First-principles data

Ge(100)-(2×1) with one OH and one H coadsorbed on each dimer in a non-alternating arrangement along the row, N atom (in C6H18N3Zr; bonded to 2 C and Zr; one of 3 alike) of the adsorbed product of the step O-H* + Zr(NMe2)4 → O-Zr(NMe2)3* + HNMe2, 0.78 nm⁻² coverage; r²SCAN+rVV10 (remark: the product may have lower forms); bond distance R(N–C) 1.45 angstrom; bond distance R(N–Zr) 2.04 angstrom; vertical distance above the highest heavy atom of the adsorbate-free surface 3.2 angstrom